DFT results

We ran revTPSS on a neutral La vacancy in tetragonal LaSbTe [P4/nmm] (24 atoms per supercell, pure elements as reference) (remark: doubtful: it includes the strain energy of another functional's geometry) and found that its defect formation enthalpy ΔH_f is 6.1 eV.

When shandite Ni3Pb2S2 is calculated with SevenNet-0 (machine-learned potential), the E_f is -0.3 eV/atom.

We ran GGA-PBE on orthorhombic CoNiGe2 [Pmc21] and found that its electronic DOS in a window of about ±0.4 eV centered on the Fermi energy is 0.381 states/eV per atom.

When a (10-10)-oriented hexagonal YAgPb surface [P-62m] (slab thickness = 6.5 Å) is calculated with LDA (remark: doubtful), the electronic DOS in a window of about ±0.2 eV centered on the Fermi energy is 0.346 states/eV per atom.

We ran GGA-PBEsol on orthorhombic CsCuCl2Br [Cmcm] and found that its magnetic moment per atom is 0.2 μ_B/atom.

When W on the Ta site in ferroelectric lithium tantalate [R3c] (substituted fraction x = 1/8) is calculated with GGA-PBE, the a-axis length is 5.195 Å, the lattice parameter c is 13.89 Å, the average distance from the impurity site to the 6 nearest atoms is 1.964 Å and the volumetric strain based on volume per atom is -0.187 %.

We ran GGA-PBE on tetragonal MgCd2ZnSe4 [I-4] and found that its a-axis length is 6.034 Å and its lattice parameter c is 12.04 Å.

We ran GGA-PBE on rhombohedral InAlNSb [R3m] and found that its volume is 22 Å³/atom.

We ran PET-OMat-S+D3(BJ) (machine-learned potential) on monoclinic ordered TaBr2.5Cl1.5 [Cm] and found that its bulk elastic modulus is 17 GPa.

We ran PBE+D3(BJ) on orthorhombic V2WMoS8 [Pmm2] (remark: doubtful: the average over energy may be far from the value at the Fermi level itself, and can even change the other way) and found that its electronic DOS in a window of about ±0.4 eV centered on the Fermi energy is 0.458 states/eV per atom.

We ran optB88-vdW on a neutral C interstitial in PdNiSi4 [R-3m] (24-atom cell, from the pure elements) (remark: doubtful: it includes the strain energy of another functional's geometry) and found that its defect formation enthalpy ΔH_f is 2.5 eV.

We ran GGA-PBEsol on a (100)-oriented orthorhombic RuNi2Al3 surface [Cmmm] (slab thickness = 4.0 Å) and found that its E_surf is 2.2 J/m².

We ran GGA-PBEsol on the (110) surface of Ti2SnN3Br [P4/mmm] (10.8 Å film) and found that its ⟨d_NN⟩ is 2.118 Å, its film thickness (nucleus to nucleus) is 10.55 Å and its smallest interatomic separation is 1.917 Å.

We ran LDA on a (100)-oriented orthorhombic Ti2CSi surface [Imm2] (slab thickness = 7.3 Å) (remark: doubtful: it includes the strain energy of another functional's geometry) and found that its E_surf is 2.6 J/m².

When orthorhombic HfZr2N3 [Immm] is calculated with PET-OMAD-S (machine-learned potential), the speed of sound (shear waves, polycrystal) is 3.824 km/s and the Debye temperature (elastic) is 558.6 K.

When monoclinic ordered Ge0.5Si0.5O2 [Cc] is calculated with GGA-PBE, the theoretical band gap is 4.2 eV.